Computed values

Calculations on an O atom (neighbours Ga at 1.98 Å (which has 4 O), In at 2.13 Å (5 O), Zn at 2.16 Å (5 O), In at 2.20 Å (5 O); 2.27 Å from the defect) at an O vacancy (charge +2; the missing O was bonded to 1 In, 2 Ga and 1 Zn; nearest metals Ga at 2.3 Å, In at 2.4 Å, Ga at 2.5 Å, Ga at 2.8 Å and Zn at 2.9 Å) in InGaZnO$_4$ in the amorphous phase with LAK with a full core hole on r²SCAN geometries (remark: such values missed their lab check; a learned potential made the glass) yield an oxygen K-edge absorption threshold shift ΔE relative to the same atom in the absence of the defect of 0.03 eV and a centre-of-gravity shift of the O K-edge absorption spectrum with respect to the same atom in the defect-free cell of 0.62 eV.